DFT results

r2SCAN+U gives orthorhombic CrFeMgO₄ (Imma) (temperature: 600 K) a κph ∥ a of 13 W/m-K, a κL along b of 15 W/m-K and a κL along c of 13 W/m-K.

HSE06+SOC predicts that hexagonal ordered Ba₀.₅Ca₀.₅As (P6̄2m) has a conductivity-to-relaxation-time ratio (undoped, a direction, 300 K) of 8.6e-05 ×10¹⁸ per Ω m s, a conductivity-to-relaxation-time ratio (undoped, a direction, 600 K) of 0.021 ×10¹⁸ per Ω m s, a conductivity-to-relaxation-time ratio (undoped, a direction, 900 K) of 0.16 ×10¹⁸ per Ω m s, an undoped electrical conductivity over relaxation time along the c axis at 300 K of 0.00067 ×10¹⁸ per Ω m s, an undoped electrical conductivity over relaxation time along the c axis at 600 K of 0.20 ×10¹⁸ per Ω m s and an undoped electrical conductivity over relaxation time along the c axis at 900 K of 1.8 ×10¹⁸ per Ω m s.

PBEsol+U gives tetragonal Mn₂BaP₂ (I4/mmm) a highest infrared-active longitudinal optical mode frequency of 313 1/cm.

r2SCAN+SOC predicts that electrons in BaMg5Si3 (Cmcm) (remark: The undoped crystal's own electrons and holes change the coefficient by 10 μV/K or more up to 10¹⁹ per cm³ at 300 K, up to 10²⁰ at 600 K and up to 10²⁰ at 900 K, and the second set's often at heavier doping and lower temperature too. Those values, of which some even have their sign reversed, hang on the overlap, and on giving electrons and holes the same relaxation time. r2SCAN can close a real gap. HSE06 gives these bands a gap of 0.07 eV) has a thermoelectric power (TEP) at 300 K with doping of 1e+18 per cubic centimetre of 4 uV/K, a thermoelectric power (TEP) at 300 K with doping of 1e+19 per cubic centimetre of -32 uV/K, a thermoelectric power (TEP) at 300 K with doping of 1e+20 per cubic centimetre of -104 uV/K and a thermoelectric power (TEP) at 300 K with doping of 1e+21 per cubic centimetre of -25 uV/K.

HSE06+SOC gives holes in CaCuScSe3 (P21/m) a thermoelectric power (TEP) at 900 K with doping of 1e+18 per cubic centimetre of 648 uV/K, a thermoelectric power (TEP) at 900 K with doping of 1e+19 per cubic centimetre of 464 uV/K, a thermoelectric power (TEP) at 900 K with doping of 1e+20 per cubic centimetre of 267 uV/K and a thermoelectric power (TEP) at 900 K with doping of 1e+21 per cubic centimetre of 87 uV/K.

HSE predicts that the silicon 2p3/2 core state in hexagonal YSi₂ (P6/mmm) has a XPS binding energy referenced to EF of 99.25 eV.

r²SCAN predicts that monoclinic Ag₃P₁₁ (Cm) (temperature: 600 K) has a median free path of the heat carriers of 44 nm, a median speed of heat-carrying phonons of 2.6 km/s and a median lifetime of heat-carrying phonons of 14 ps.

r²SCAN gives monoclinic CaZnSiO₄·H₂O (Cc) a highest infrared-active longitudinal optical mode frequency of 3328 1/cm.

r²SCAN gives orthorhombic AlAgS₂ (Pna2₁) a silver phonon band centre of 69 1/cm, an aluminum phonon band centre of 326 1/cm and a sulfur phonon band centre of 262 1/cm.

r²SCAN gives Cd(BH4)2 (P42nm) an ordinary refractive index of 1.732 and a refractive index for light polarized along the c axis of 1.708.

r2SCAN+rVV10 gives orthorhombic ordered Hg₀.₂₅Zn₀.₇₅Te (Pmn2₁) a √⟨u²⟩ per Cartesian component for Hg at 0 K of 0.044 Å, a √⟨u²⟩ per Cartesian component for Zn at 0 K of 0.051 Å and a √⟨u²⟩ per Cartesian component for Te at 0 K of 0.040 Å.

r²SCAN gives monoclinic CrCuBaSe₃ (P2₁/m) (temperature: 600 K) a phonon frequency at 50% of cumulative κ_lat (grain size 100 nm) of 40 1/cm and a phonon frequency at 90% of cumulative κ_lat (grain size 100 nm) of 116 1/cm.

r2SCAN+rVV10 gives orthorhombic PuLiCsSe₃ (Cmcm) a formation enthalpy of -1.6 eV atom⁻¹.

r2SCAN+U gives rhombohedral CrInF₆ (R3̄) (temperature: 600 K) a κph ∥ a of 2.8 W/m-K, a κL along b of 2.8 W/m-K and a κL along c of 3.9 W/m-K.

r2SCAN+SOC predicts that electron carriers in tetragonal AlMg₂AgS₄ (I4̄2m) has a (PF/τ)_max (300 K) of 2.1 ×10¹⁰ W/(m K² s), a (PF/τ)_max (600 K) of 6.3 ×10¹⁰ W/(m K² s) and a (PF/τ)_max (900 K) of 15 ×10¹⁰ W/(m K² s).

r²SCAN gives orthorhombic Sn₆NiTm₂ (Cmmm) an a-axis resistivity at 300 K of 12 μΩ-cm, a resistivity ρb at T = 300 K of 46 μΩ-cm and a ρ (I ∥ c) at 300 K of 15 μΩ-cm.

r2SCAN+rVV10 and r2SCAN gives LiBaSb (P63/mmc) a frequency of the most intense IR-active phonon of 332 1/cm, a band strength A of the most intense IR absorption of 310 km/mol, a total intensity of the IR-active modes of 756 km/mol and a highest infrared-active longitudinal optical mode frequency of 348 1/cm.

r2SCAN+rVV10 gives orthorhombic Bi₃SiS₆ (Cmc2₁) a D(EF) with spin-orbit interaction of 0.30 per eV per atom.

r2SCAN+rVV10 gives monoclinic VSe₄ (C2/c) a vanadium phonon band centre of 262 1/cm and a selenium phonon band centre of 148 1/cm.

r2SCAN+U gives MgFe2O4 (Cmcm) (at 300 K) a κph ∥ a of 5.9 W/m-K, a κL along b of 4.5 W/m-K and a κL along c of 4.5 W/m-K.

HSE06+SOC gives free holes in scheelite-type MoBaO₄ a thermoelectric power (TEP) at 600 K with doping of 1e+18 per cubic centimetre of 836 uV/K, a thermoelectric power (TEP) at 600 K with doping of 1e+19 per cubic centimetre of 637 uV/K, a thermoelectric power (TEP) at 600 K with doping of 1e+20 per cubic centimetre of 439 uV/K and a thermoelectric power (TEP) at 600 K with doping of 1e+21 per cubic centimetre of 241 uV/K.

HSE06+SOC predicts that electrons in NaAuSe2 (P21/c) has a (PF/τ)_max (300 K) of 20 ×10¹⁰ W/(m K² s), a (PF/τ)_max (600 K) of 36 ×10¹⁰ W/(m K² s) and a (PF/τ)_max (900 K) of 42 ×10¹⁰ W/(m K² s).

r2SCAN+SOC gives free holes in tetragonal BiAgCaF₆ (P4₂nm) (remark: The holes are so heavy that they may hop rather than move in bands, which the calculation assumes) a thermoelectric power (TEP) at 900 K with doping of 1e+18 per cubic centimetre of 823 uV/K, a thermoelectric power (TEP) at 900 K with doping of 1e+19 per cubic centimetre of 624 uV/K, a thermoelectric power (TEP) at 900 K with doping of 1e+20 per cubic centimetre of 426 uV/K and a thermoelectric power (TEP) at 900 K with doping of 1e+21 per cubic centimetre of 222 uV/K.

r2SCAN and r2SCAN+rVV10 gives ilmenite-type SnTiO₃ (R3̄) an ion-clamped dielectric constant of 5.72, an ionic part of the relative permittivity of 17.1, an optical index n of 2.39, a linear birefringence of 0.218, an optical reflectivity at photon energies below Eg of 0.168 and an αe of 11.1 Å³ per formula unit.

r²SCAN predicts that the gallium 2p core state in cubic ordered GaAs₀.₂₅P₀.₇₅ (P4̄3m) (reference: gallium, in space group 64) has a binding energy relative to the valence band maximum of 1116.53 eV, a binding energy shift ΔEB of 0.13 eV, an initial-state contribution to the core-level shift of -0.50 eV and a BE shift due to core-hole screening of 0.63 eV.

HSE06+SOC predicts that electron carriers in bixbyite Sc₂O₃ has a thermoelectric power (TEP) at 300 K with doping of 1e+18 per cubic centimetre of -501 uV/K, a thermoelectric power (TEP) at 300 K with doping of 1e+19 per cubic centimetre of -306 uV/K, a thermoelectric power (TEP) at 300 K with doping of 1e+20 per cubic centimetre of -129 uV/K and a thermoelectric power (TEP) at 300 K with doping of 1e+21 per cubic centimetre of -37 uV/K.

r²SCAN gives cubic MnCo₃Te₄ (P4̄3m) a √⟨u²⟩ per Cartesian component for Co at 298 K of 0.118 Å, a √⟨u²⟩ per Cartesian component for Mn at 298 K of 0.113 Å and a √⟨u²⟩ per Cartesian component for Te at 298 K of 0.115 Å.

PBEsol+U predicts that YRuO3 (Pnma) has a total (electronic + ionic) dielectric constant of 16.

r2SCAN+rVV10 and r2SCAN gives Sb2TeS2 (R3m) a piezoelectric stress coefficient e33 maximized over crystal orientation of 4.13 C/m², a maximum longitudinal piezoelectric coefficient d33* of 114 pC/N, a maximum shear piezoelectric coefficient d of 221 pC/N, a hydrostatic d coefficient magnitude of 17.6 pC/N, a highest longitudinal piezoelectric coefficient g of 127 mV m/N and a square of the maximum thickness-mode electromechanical coupling factor of 8.7 %.

r2SCAN+rVV10 predicts that monoclinic Pb₂Te₃ (C2/c) has a lead phonon band centre of 53 1/cm and a tellurium phonon band centre of 84 1/cm.

r²SCAN gives orthorhombic ErSi (Cmcm) an electron-phonon coupling parameter λep of 0.27, a partial λ of the lowest three phonon branches relative to λ_tot of 34 %, a critical temperature for superconductivity with the 4f electrons treated as nonmagnetic of 0.00 K, a superconducting transition temperature from an anisotropic calculation without 4f moments of 0.00 K, a phonon-enhanced Sommerfeld coefficient of 2.7 mJ/(K² mol of formula units) and a spin-summed Fermi-level DOS of 0.44 per eV per atom.

r²SCAN gives orthorhombic CrGaS₃ (Pnma) (temperature: 300 K) a phonon thermal conductivity (κph) of 18 W/m-K, a lattice thermal conductivity κl in the absence of isotopic disorder of 18 W/m-K, a lattice thermal conductivity κL for 100 nm grains of 8.1 W/m-K, a lattice thermal diffusivity αL of 10 mm²/s, a ρc_v of 1.75 MJ/(m³ K) and a heat-capacity-weighted anharmonic phonon linewidth as a percentage of frequency of 0.55.